Simulation summary

- dissociation of adsorbed CH<sub>3</sub>OH to adsorbed CH<sub>2</sub>OH and H on Ir(211) with 1.6 preadsorbed acetylacetonate ligands per nm², 1.82 nm² cell, acac: acetylacetonate: RPBE//rev-vdW-DF2 (remark: not checked against measurements; the layer has a lower arrangement that the search missed; the search may have missed a lower arrangement of the layer) Δ<sub>r</sub>E for separately adsorbed species -0.53 eV
- the reaction CHCCCHCHO* → CHCCCHCO* + H* on Rh(100): optB88-vdW//rev-vdW-DF2 (remark: not checked against measurements) Δ<sub>r</sub>E for separately adsorbed species -0.32 eV
- α-cristobalite SiO<sub>2</sub>(101) with single silanols (one OH per surface Si) at 4.9 per nm², reaction O-La(iPrCp)2* + O3 → O-La(iPrCp)(iPrCpO3)* (oxidant's insertion; following O-H* + La(iPrCp)3 → O-La(iPrCp)2* + iPrCpH; the grafted La is bonded to two O and two OH of the surface), A = 1.63 nm² per surface cell: HSE06-D3(BJ)//r2SCAN+rVV10 (remark: not checked against measurements; other bonds change too; the reference surface relaxed to a lower form) energy change on going from the separated reactants to the product -2.58 eV